First-principles data

crystal, system, method, remark, result
amorphous SiO2 surface bearing 4.1 OH groups per nm², "reaction O-H* + AlHMe2 → O-AlHMe* + CH4 (AlHMe2 = hydridodimethylaluminium), A = 1.45 nm² per cell", r2SCAN+rVV10, one patch of a glass that a learned potential made; the slab has a lower form, "Bader atomic charge of the Al atom taking part in the reaction, at the transition state 2.42 e; Bader atomic charge of the C atom taking part in the reaction, at the transition state -0.74 e"
amorphous Al2O3 surface bearing 7.2 OH groups per nm², "reaction [C6H6N]* + GaCl3 → Cl* + [C6H6N]GaCl2 at a full inhibitor layer of aniline (bound by aniline + OH* → C6H6N* + H2O; 4.5 per nm²), A = 1.11 nm² per cell", r2SCAN+rVV10, an unconfirmed saddle; one patch of a glass that a learned potential made; the slab has a lower form, "Bader atomic charge of the Al atom taking part in the reaction, at the transition state 2.54 e; Bader atomic charge of the N atom taking part in the reaction, at the transition state -1.50 e; Bader atomic charge of the Ga atom taking part in the reaction, at the transition state 1.61 e; Bader atomic charge of the Cl atom taking part in the reaction, at the transition state -0.65 e"